ωB97M-V//ωB97X-D3(BJ) predicts that the gas-phase dissociative ionization e⁻ + TeO2F → TeOF + O⁺ + 2 e⁻ (remark: not checked against measurements) has a 0 K thermochemical limit for the reaction of 16.24 eV.
B2GP-PLYP-D3(BJ)//ωB97X-D3(BJ) predicts that the gas-phase ion-pair formation e⁻ + TeO2Br → TeOBr⁺ + O⁻ + e⁻ (remark: not checked against measurements) has a 0 K thermochemical limit for the reaction of 9.78 eV.
ωB97M-V//ωB97X-D3(BJ) gives the electron-attachment-induced cleavage of vapor-phase MoCl3 into neutral MoCl2 and the atomic chlorine anion (remark: not checked against measurements) a 0 K thermochemical limit for the reaction of 0.35 eV.
PBE0-D3(BJ)//ωB97X-D3(BJ) predicts that the gas-phase EI fragmentation YCl2(NCO) + e⁻ → [YCl(NCO)]⁺ + Cl + 2e⁻ (remark: not checked against measurements) has a 0 K thermochemical limit for the reaction of 11.68 eV.
B2GP-PLYP-D3(BJ)//ωB97X-D3(BJ) gives the electron-impact fragmentation of ZrFCl3 gas into the cation ZrCl3⁺ and the atomic anion F⁻ (remark: not checked against measurements) a 0 K thermochemical limit for the reaction of 10.97 eV.
r²SCAN-D4//ωB97X-D3(BJ) gives the gas-phase ion-pair formation e⁻ + SiMe3(NEt2) → SiMe3⁻ + NEt2⁺ (rearranged) + e⁻ (remark: not checked against measurements) a 0 K thermochemical limit for the reaction of 8.23 eV.
B2GP-PLYP-D3(BJ)//ωB97X-D3(BJ) gives the gas-phase dissociative ionization e⁻ + iPr → CMe2 + H⁺ + 2 e⁻ (parent molecule: isopropyl radical) (remark: not checked against measurements; a ground state's spin is unsure) a 0 K thermochemical limit for the reaction of 18.00 eV.
B2GP-PLYP-D3(BJ)//ωB97X-D3(BJ) predicts that the gas-phase dissociative ionization e⁻ + Sb(vinyl)Cl2 → SbCl2⁺ + C2H3 + 2 e⁻ (remark: not checked against measurements) has a 0 K thermochemical limit for the reaction of 11.12 eV.
B2GP-PLYP-D3(BJ)//ωB97X-D3(BJ) gives the gas-phase dissociative electron attachment e⁻ + GeCl2(OtBu) → GeCl(OtBu) + Cl⁻ (remark: not checked against measurements) a 0 K thermochemical limit for the reaction of -1.65 eV.
ωB97M-V//ωB97X-D3(BJ) gives the gas-phase reaction e + FeCl(CO) → CO⁺ + FeCl + 2e (remark: not checked against measurements; a ground state's spin is unsure) a 0 K thermochemical limit for the reaction of 15.76 eV.
ωB97M-V//ωB97X-D3(BJ) gives Cl⁺ fragment ion production via e⁻ + ZrCl3(NC4H8) → ZrCl2(NC4H8) + Cl⁺ + 2e⁻ in the gas phase (ligand: pyrrolidino) (remark: not checked against measurements) a 0 K thermochemical limit for the reaction of 18.00 eV.
ωB97M-V//ωB97X-D3(BJ) predicts that the gas-phase EI fragmentation MoCl2Br2 + e⁻ → [MoCl2Br]⁺ + Br + 2e⁻ (remark: not checked against measurements) has a 0 K thermochemical limit for the reaction of 11.63 eV.
r²SCAN-D4//ωB97X-D3(BJ) gives the gas-phase dissociative electron attachment e⁻ + AlCpCl2 → AlCl2⁻ + Cp (remark: not checked against measurements) a 0 K thermochemical limit for the reaction of 1.15 eV.
CCSD(T)//ωB97X-D3(BJ) predicts that the electron-attachment-induced cleavage of vapor-phase PF2Cl into neutral PF2 and the atomic chlorine anion (remark: not checked against measurements) has a 0 K thermochemical limit for the reaction of 0.14 eV.
B2GP-PLYP-D3(BJ)//ωB97X-D3(BJ) predicts that the gas-phase dissociative ionization e⁻ + Ge(NHMe)4 → Ge(NHMe)3⁺ + NHMe + 2 e⁻ (remark: not checked against measurements) has a 0 K thermochemical limit for the reaction of 9.04 eV.
B2GP-PLYP-D3(BJ)//ωB97X-D3(BJ) gives the gas-phase dissociative electron attachment e⁻ + ZnMe(NiPr2) → ZnMe + NiPr2⁻ (remark: not checked against measurements) a 0 K thermochemical limit for the reaction of 2.41 eV.
r²SCAN-D4//ωB97X-D3(BJ) gives the gas-phase dissociative ionization e⁻ + InH3(NMe3) → InH2(NMe3) + H⁺ + 2 e⁻ (remark: not checked against measurements) a 0 K thermochemical limit for the reaction of 16.67 eV.
r²SCAN-D4//ωB97X-D3(BJ) predicts that the gas-phase EI fragmentation MoSF2 + e⁻ → [MoSF]⁺ + F + 2e⁻ (remark: not checked against measurements) has a 0 K thermochemical limit for the reaction of 13.86 eV.
ωB97M-V//ωB97X-D3(BJ) gives the gas-phase reaction e + Mo(CO)4(PH3) → CO⁺ + Mo(CO)3(PH3) + 2e (remark: not checked against measurements) a 0 K thermochemical limit for the reaction of 15.74 eV.
PBE0-D3(BJ)//ωB97X-D3(BJ) gives the gas-phase dissociative electron attachment e⁻ + Sn(OH)(OiPr) → Sn(OiPr) + OH⁻ (remark: not checked against measurements) a 0 K thermochemical limit for the reaction of 2.39 eV.
PBE0-D3(BJ)//ωB97X-D3(BJ) gives the electron-impact fragmentation of SiCl(OH)2 gas into the cation Si(OH)2⁺ and the atomic anion Cl⁻ (remark: not checked against measurements) a 0 K thermochemical limit for the reaction of 8.31 eV.
B2GP-PLYP-D3(BJ)//ωB97X-D3(BJ) predicts that the gas-phase ion-pair formation e⁻ + PH2Et → PH2⁻ + C2H5⁺ + e⁻ (remark: not checked against measurements) has a 0 K thermochemical limit for the reaction of 9.83 eV.
r²SCAN-D4//ωB97X-D3(BJ) gives the gas-phase dissociative ionization e⁻ + SnH2Me2 → SnH2Me + CH3⁺ + 2 e⁻ (remark: not checked against measurements) a 0 K thermochemical limit for the reaction of 12.83 eV.
PBE0-D3(BJ)//ωB97X-D3(BJ) predicts that the gas-phase dissociative ionization e⁻ + MoCpBr → MoCp⁺ + Br + 2 e⁻ (remark: not checked against measurements) has a 0 K thermochemical limit for the reaction of 10.47 eV.